## Mg2Zn4Se5Te (Cm), -1% biaxial strain in the (100) plane
GGA-PBEsol results
volume: 24 Å3/atom